Calculated properties

- Ga3Al3O8 (Cm), (20-1) surface: r2SCAN surface energy σ 0.9 J m-2
- ZnGa2GeN4 (Pmc21): r2SCAN lattice contribution to the thermal conductivity along a at 300 K (Boltzmann transport, r2SCAN functional) 72.49 W m-1 K-1, κ_lat,b (300 K, BTE, r2SCAN) 74.23 W m-1 K-1, κ_L along c at 300 K (r2SCAN-BTE) 73.53 W m-1 K-1, phonon mean free path at 50% cumulative lattice thermal conductivity at 300 K (BTE, r2SCAN) 451.7 nm, direction-averaged phonon thermal conductivity of the isotopically pure crystal at 300 K from the Boltzmann transport equation with r2SCAN 79.25 W m-1 K-1, relative weight of four-phonon processes in the scattering of heat-conducting phonons at 300 K (r2SCAN Boltzmann transport) 3.3 %